Calculated properties

compound & case & method & remark & thermochemical onset at 0 K [eV] \\
\hline
gas-phase dissociative ionization e⁻ + BEtCl2 → BEtCl⁺ + Cl + 2 e⁻ & - & PBE0-D3(BJ)//ωB97X-D3(BJ) & not checked against measurements & 11.80 \\
gas-phase dissociative electron attachment e⁻ + InEt2Cl → InEt2 + Cl⁻ & - & r2SCAN-D4//ωB97X-D3(BJ) & not checked against measurements & 0.74 \\
gas-phase dissociative ionization e⁻ + SiF2(OiPr) → SiF2 + OiPr⁺ (rearranged) + 2 e⁻ & - & r2SCAN-D4//ωB97X-D3(BJ) & not checked against measurements & 8.75 \\
gas-phase dissociative electron attachment e⁻ + Ni(acac) → Ni + acac⁻ & acac: acetylacetonato & ωB97M-V//ωB97X-D3(BJ) & not checked against measurements & 1.33 \\
F atom elimination from C$_{5}$F$_{12}$ upon gas-phase electron capture to leave the CF$_{3}$CF$_{2}$CF$_{2}$CF$_{2}$CF$_{2}$⁻ anion & parent molecule: perfluoropentane & PBE0-D3(BJ)//ωB97X-D3(BJ) & not checked against measurements & 3.24 \\
gas-phase ion-pair formation e⁻ + VCl3(OEt) → VCl2(OEt)⁺ + Cl⁻ + e⁻ & - & ωB97M-V//ωB97X-D3(BJ) & not checked against measurements & 7.96 \\
gas-phase ion-pair formation e⁻ + RhCp(py) → RhCp⁻ + pyridine⁺ + e⁻ & py: pyridine & PBE0-D3(BJ)//ωB97X-D3(BJ) & not checked against measurements & 10.35 \\
gas-phase dissociative electron attachment e⁻ + Si(tBu)F2 → SiF2⁻ + tBu & - & PBE0-D3(BJ)//ωB97X-D3(BJ) & not checked against measurements & 1.02 \\
O-atom loss on electron ionization of gaseous POF$_{3}$ (products: PF$_{3}$⁺ + O + 2 e⁻) & - & ωB97M-V//ωB97X-D3(BJ) & not checked against measurements & 16.83 \\
the gas-phase dissociative electron attachment e⁻ + InBr3(NCMe) → InBr2(NCMe) + Br⁻ & NCMe: acetonitrile & ωB97M-V//ωB97X-D3(BJ) & not checked against measurements & 0.14 \\
the gas-phase dissociative electron attachment e⁻ + YCl3(OH2) → YCl2(OH2) + Cl⁻ & - & r2SCAN-D4//ωB97X-D3(BJ) & not checked against measurements & 1.99 \\
gas-phase dissociative electron attachment e⁻ + Ta(NtBu)(NEtMe) → Ta(NEtMe) + NtBu⁻ & - & r2SCAN-D4//ωB97X-D3(BJ) & not checked against measurements & 5.50 \\
gas-phase ion-pair formation e⁻ + SnMeBr3 → SnBr3⁻ + CH3⁺ + e⁻ & - & B2GP-PLYP-D3(BJ)//ωB97X-D3(BJ) & not checked against measurements & 8.45 \\
the gas-phase ion-pair formation e⁻ + Sn(SiCl3)Cl3 → SnCl3⁻ + SiCl3⁺ + e⁻ & - & ωB97M-V//ωB97X-D3(BJ) & not checked against measurements & 6.30 \\
the gas-phase dissociative electron attachment e⁻ + O3 → O2 + O⁻ & parent molecule: ozone & PBE0-D3(BJ)//ωB97X-D3(BJ) & not checked against measurements & -0.67 \\
gas-phase dissociative ionization e⁻ + Ni(CO)2(PMe3) → Ni(CO)2 + PMe3⁺ + 2 e⁻ & - & r2SCAN-D4//ωB97X-D3(BJ) & not checked against measurements & 9.28 \\